DFT results

rhombohedral TaWS2Se2 in R3m, no. 160, Te dopant on a Se site (next to 3 W), 1/8 substitution
functional: DFT-LDA
remark: doubtful: it includes the strain energy of another functional's geometry
substitution energy: 0.83 eV

rhombohedral La4O (lanthanum oxide) in R-3m, no. 166, Cl dopant on an O site, 1/7 substitution
functional: MACE-MPA-0 (machine-learned potential)
substitution energy: 2.84 eV

Hg2Zn3SeTe4 in Cm, Sb substituting for Te (site 3 of 4), 1 in 12
functional: HSE06 hybrid DFT
remark: doubtful: it includes the strain energy of another functional's geometry
substitution energy: 1.65 eV

LaYNi4Ga2 in P-6m2, Zn substituting for Ni (next to 3 Ga, 1 La, 3 Ni and 3 Y), 1 in 16
functional: r2SCAN+rVV10
substitution energy: 0.15 eV